Computed values

When NbInS2 (space group P-6m2, no. 187) is calculated with optB86b-vdW, the volume is 21 Å³/atom. We ran r2SCAN, at 300 K with vibrations on AgLi4F5 (space group C2/m, no. 12) and found that its volume at 300 K with vibrations by r2SCAN is 10.15 Å³ per atom. We ran Boltzmann equation in r2SCAN on stannite GaZn2CuS4 (temperature: 300) and found that its mean lattice thermal conductivity in r2SCAN at 300 K is 15.9 W/(m K). When NbO4Cl (space group Pc, no. 7) is calculated with r2SCAN+rVV10, the static permittivity is 20. When PtAs2 (Pa-3) is measured, the band gap is 0.5 eV (ceramic, thermal gap, approximate, resistivity vs temperature). We ran HSE06 hybrid DFT on PtAs2 (space group Pa-3) and found that its computed band gap is 0.6 eV. When Li5BCH2 (space group P-6m2) is calculated with r2SCAN meta-GGA, the phonon-limited resistivity at 300 K is 20 μΩ cm. We ran BEEF-vdW on La2CsTe3 (space group R3m, no. 160) and found that its volume is 41 Å³/atom. When RbInSiO4 (space group Pna21) (gap: G0W0) is calculated with the Bethe-Salpeter equation (on r2SCAN's bands, from G0W0's gap), the computed photon energy of the first bright exciton (counted from G0W0's gap) is 5.62 eV.